1. orthorhombic intermetallic Ba3Sr2Ca(100) surface in Cmmm, No. 65, slab thickness = 6.6 Å: PET-OMAD-S (machine-learned potential) surface energy σ 0.23 J m⁻²
2. orthorhombic titanium germanide Ti3Ge(100) surface in Cmcm, No. 63, slab thickness = 9.0 Å: r²SCAN calculated bandgap energy 0.00 eV
3. Ni2AgCuAl6 in P3m1, (11-20) surface, 8.2 Å film: GGA-PBEsol average DOS within approximately ±0.2 eV of the Fermi level 0.333 states/eV per atom
4. orthorhombic ruthenium iridium silicide Ru7IrSi8 in Fmmm, No. 69, neutral iridium on the silicon site (next to 8 Ru), 32-atom supercell, elemental reference states: GGA-PBEsol E_f 2.96 eV
5. HfSnPtS2Se4 in Cm: r²SCAN+D3(BJ) volumetric mass density 6.891 g/cc, mean nearest-neighbour (NN) spacing 2.527 Å, unit-cell parameter a 13.77 Å, b 3.701 Å, unit-cell parameter c 8.570 Å, conventional-cell β 105.8 °
6. monoclinic gallium aluminum selenide GaAlSe3 in C2/m, No. 12, 2D slab, 2-layer stack: rev-vdW-DF2 harmonic average of the effective mass of holes over crystal directions 2.164 m_e
7. YCuIn in P-62m, (10-10) surface, 12.9 Å film: SG4 (remark: doubtful: it includes the strain energy of another functional's geometry) surface energy σ 1.53 J m⁻²
8. cubic rubidium manganese iodide Rb2MnI6 in Fm-3m, No. 225, neutral interstitial rubidium, 36-atom supercell, elemental reference states: r²SCAN E_f -2.43 eV
9. tetragonal strontium cobalt platinum oxide Sr2CoPtO6 in I4/m, No. 87: GGA-PBEsol wavenumber of the lowest-lying optical phonon at the Brillouin zone centre (negative if imaginary) -123.7 cm-1
10. tetragonal cerium rhodium phosphide CeRhP in I4_1md, No. 109: GGA-PBEsol calculated bandgap energy 0.00 eV
11. tetragonal intermetallic Ti5Ru4Al in P4/mmm, No. 123, neutral titanium on the aluminum site, simulation box of 40 atoms: r²SCAN average DOS within approximately ±0.4 eV of the Fermi level 0.426 states/eV per atom
12. tetragonal dysprosium iron silicide DyFe4Si2 in P4_2/mnm, No. 136: PBEsol+DMFT largest local d moment surviving at long times in the paramagnet 0.695 μ_B, maximum instantaneous local moment of a d shell 1.885 μ_B, mass enhancement factor 1.941
13. monoclinic chromium nitride Cr3N2 in C2/m, No. 12, nitrogen-site phosphorus (site 2 of 3), 1 in every 18 substituted: GGA-PBEsol substitution energy E_sub 1.16 eV
14. tetragonal intermetallic LaAg2Al2 in P4/nmm, No. 129, neutral missing aluminum atom (5-fold site), 40-atom supercell, elemental reference states: r²SCAN E_f 1.49 eV
15. monoclinic intermetallic CrPd3Au2 in P2/m, No. 10: r²SCAN average DOS within approximately ±0.4 eV of the Fermi level 0.795 states/eV per atom, largest local spin magnetic moment μ_spin 3.598 μ_B
16. monoclinic Ti7CN6 in C2/m, No. 12, neutral missing titanium atom (site 4 of 4), simulation box of 42 atoms: HSE average DOS within approximately ±0.4 eV of the Fermi level 0.257 states/eV per atom